DFT results

| Formula | Space group | System | Functional | Remark | Surface formation energy [J/m²] |
|---|---|---|---|---|---|
| trigonal K$_{8}$CsBr(0001) | P3m1, #156 | - | r2SCAN+rVV10 | - | 0.1 |
| triclinic Ba$_{3}$TeO$_{6}$ (barium orthotellurate) | P$\bar{1}$, #2 | (110) slab | r2SCAN meta-GGA | - | 1.0 |
| orthorhombic PdCdCs$_{4}$Te$_{4}$(110) | Ibam, #72 | - | r2SCAN+rVV10 | - | 0.3 |
| tetragonal Al$_{5}$ZnNb$_{2}$(112) | P4/mmm, #123 | - | r2SCAN meta-GGA | - | 1.9 |
| hexagonal ordered In$_{0.875}$Ga$_{0.125}$Se(10$\bar{1}$3) | P6$_{3}$mc, #186 | - | r2SCAN meta-GGA | perhaps lowered by a distortion | 0.5 |
| orthorhombic Ta$_{2}$Cs$_{4}$S$_{11}$(001) | Pca2$_{1}$, #29 | - | r2SCAN+rVV10 | - | 0.2 |
| NaPb2LaSnSe5 | P1 | (114) surface | r2SCAN meta-GGA | - | 0.3 |
| monoclinic Sc$_{2}$LuNdO$_{6}$(121) | P2$_{1}$/m, #11 | - | r2SCAN meta-GGA | - | 1.3 |
| trigonal Al$_{3}$ScSe$_{6}$(10$\bar{1}$0) | P$\bar{3}$1c, #163 | - | r2SCAN meta-GGA | may be polar | 0.5 |
| tetragonal pentamolybdenum trisilicide(211) | - | - | r2SCAN meta-GGA | - | 2.5 |
| monoclinic MoK$_{2}$O$_{2}$F$_{4}$(111) | Cm, #8 | - | r2SCAN+rVV10 | - | 0.3 |
| (221)-oriented Bi<sub>3</sub>IrO<sub>7</sub> surface | Cmcm, No. 63 | - | r2SCAN meta-GGA | - | 0.7 |
| tetragonal Ni$_{2}$Zn$_{5}$O$_{9}$(001) | I4$_{1}$/acd, #142 | non-spin-polarized | r2SCAN+U | - | 1.0 |
| orthorhombic GaLuRbCsO$_{4}$(001) | Pca2$_{1}$, #29 | - | r2SCAN meta-GGA | - | 0.9 |
| monoclinic Zn$_{2}$CdRb$_{2}$GeTe$_{6}$(111) | C2/c, #15 | - | r2SCAN meta-GGA | perhaps lowered by a distortion | 0.3 |
| orthorhombic MoBi$_{2}$O$_{6}$(140) | Aea2, #41 | - | r2SCAN meta-GGA | perhaps lowered by a distortion | 0.5 |